compound	space group	case	theory	density of states within about 0.4 eV of the Fermi energy [states/eV per atom]
GaZr3O	Cmcm	neutral Ga-on-Zr antisite defect (Ga_Zr) (15-fold site), cell size N_atoms = 30	HSEsol	0.437